Calculations on AgAlGeS4 (I-4) with PBEsol yield a minimum optical phonon frequency ω_min at the Γ point (imaginary modes negative) of 60.90 cm-1, a mean electronic dielectric constant ε∞ of 6.231, a mean long-wavelength refractive index of 2.496 and a birefringence n∥ − n⊥ relative to the optic axis of 0.032.

With LDA, we obtain for rhombohedral Mg₂YSbO₆ (R-3) a mean electronic dielectric constant ε∞ of 3.549, a mean long-wavelength refractive index of 1.884 and a birefringence n∥ − n⊥ relative to the optic axis of 0.017.